Computed values

(013)-oriented Na₂Pd₃O₄ surface (space group Immm), top layer NaO, then Pd, from the bulk band edges; r2SCAN; ionization potential 3.84 eV
(201)-oriented La₂Ni₂In surface (space group P4/mbm), top layer Ni, then La; r2SCAN; outer atoms move out from slab middle (Ni) -0.51 Å
Ba₃SrTi₄O₁₂ (space group I4mm), Ti-site vacancy, Δμ at the growth limit of lowest defect ΔHf; r2SCAN with HSE06 band edges (remark: further charges may be stable; By its imaginary polar vibration the perfect crystal would distort at 0 K, and these numbers are for the undistorted form); formation energy with Fermi level in mid gap 1.92 eV
(001)-oriented WCoB surface (space group Pnma), top layer Co, then B; r2SCAN; tensile surface stress averaged over directions 3.7 N/m
KNaNdTaO₅ (space group P4/nmm), O-site N, 2c (0.25, 0.25, 0.97); HSE06 (remark: 4f levels left out); transition level above valence band (0/-1) 1.88 eV; transition level below conduction band (0/-1) 3.09 eV
(110)-oriented LaP₂ surface (space group Cc), top layer half a layer of P, then 2 P and, on the other side, top layer half a layer of P, then P and LaP; r2SCAN; mean surface energy 0.86 J/m²; mean tensile surface stress averaged over directions 0.6 N/m
C (space group Fd3̄m), N interstitial defect, Δμ at the growth limit of lowest defect ΔHf; r2SCAN with HSE06 band edges; formation energy with Fermi level in mid gap 10.83 eV
YPdZn (space group Pnma), (210) surface, ending in Pd over Y; r2SCAN; work function 3.67 eV